DFT results

compound & symmetry & system & observed & theory & remark & result \\
\hline
MgZn5S6 & Pmm2 & - & - & PBEsol & - & hole effective mass m$_h$* harmonically averaged over directions 0.401 mₑ; G$_{Hill}$ 30.24 GPa; Hill Young's modulus E$_H$ 79.94 GPa; VRH Poisson's ratio 0.322; isotropic aggregate V$_P$ 5.495 km s⁻¹ \\
Al$_5$GaAs$_6$ & P3m1 & - & - & PBE & - & conduction-band effective mass 0.09 mₑ \\
NiGe & Pnma & on the lattice of PdGe & - & PBEsol & - & DOS near E$_F$ (about ±0.2 eV) 0.385 states/eV per atom \\
CaB$_3$C$_3$ & R3m & - & - & PBEsol & - & elastic constant C$_{33}$ 240.6 GPa; elastic constant C$_{44}$ 55.61 GPa \\
tin(II) oxide (SnO) & Pmn2$_1$ & - & SnO (P4/nmm): band gap 0.7 eV (indirect, approximate) & HSE03 & - & calculated band-gap energy 1.9 eV \\
AlB$_3$N$_4$ & Imm2 & - & - & PBE+D3(BJ) & - & atomic volume 10 Å^3/atom \\
Ga$_4$B$_2$N$_3$Sb$_3$ & Cm & - & - & MS2 & doubtful: it includes the strain energy of another functional's geometry & ΔH$_f$ 0.1 eV per atom \\
Al$_3$Sc$_2$YN$_6$ & Cm & - & - & PET-OMat-S (machine-learned potential) & - & bulk modulus K 167 GPa \\
Mg$_2$CaCl$_6$ & - & atomically thin sheet & - & PBEsol+D3 & - & calculated band-gap energy 5.5 eV \\
GeSi2 & C2/m & - & - & LDA & - & lowest optical phonon frequency at Γ (imaginary shown as negative) 103.6 cm⁻¹ \\
Ag$_2$I$_3$ & R$\bar{3}$c & at 4.5 GPa & - & rSCAN & - & calculated band-gap energy 0.0 eV \\
CsNaGeF$_6$ & F$\bar{4}$3m & on the lattice of NaTlGeF6 & - & HSE06@PBE & - & calculated direct gap E$_g$,dir 8.265 eV \\
FeNi & P4mm & -1.5% biaxial strain in the (001) plane, other dimensions held & - & EAM (force field) & - & strain-induced change in total energy 8.638 meV per atom; direction-averaged in-plane stress σ$_{ip}$ (positive for tension) -9.066 GPa \\
Ti$_2$CoZnCa$_6$O$_{12}$ & R32 & - & - & PBEsol & - & ΔH$_f$ -2.7 eV per atom \\
Mo2Rh3 & P-3m1 & - & - & MACE-MPA-0 (machine-learned potential) & - & ΔH$_f$ 0.1 eV per atom \\
SrCaHfMnO6 & Pmmm & - & - & MACE-MPA-0 (machine-learned potential) & - & lowest optical phonon frequency at Γ (imaginary shown as negative) -161.7 cm⁻¹ \\
rock-salt strontium monosulfide & Fm$\bar{3}$m & +3% uniaxial strain along [001], other dimensions held & - & WC & - & hole effective mass m$_h$* harmonically averaged over directions 0.503 mₑ; strain-induced change in total energy 8.738 meV per atom; uniaxial stress (+ tensile, − compressive) 3.254 GPa \\
L11 CuNi & - & -1.6% uniaxial strain along [1-100] & - & PBEsol & - & atomic volume 11 Å^3/atom \\
lithium gallium disulfide (LiGaS$_2$) & P2$_1$ & +1.2% uniaxial strain along [100] & - & PET-OMAD-S (machine-learned potential) & - & strain-induced change in total energy 0.515 meV per atom; uniaxial stress (+ tensile, − compressive) 0.686 GPa \\
trigonal Cd3SSeTe & P3m1 & - & - & PBE & - & atomic volume 31 Å^3/atom \\
GaInSc$_2$Se$_6$ & R3 & - & - & r²SCAN & - & ΔH$_f$ -1.2 eV per atom \\
SnMn$_4$N$_4$ & P$\bar{4}$3m & on the lattice of Cu4SnN4 & - & PBEsol & doubtful & mean nearest-neighbour (NN) spacing 1.922 Å; average distance from the Mn site to its 4 nearest neighbors 1.941 Å \\
AlIr$_2$Ti & P4/mmm & - & - & PBE & - & bulk modulus K 229 GPa \\
MoTiSnTe$_6$ & Cm & -0.5% biaxial strain in the (001) plane & - & rev-vdW-DF2 & - & longest Sn bond length in the first coordination shell 3.033 Å; strain perpendicular to the (001) plane 0.221 % \\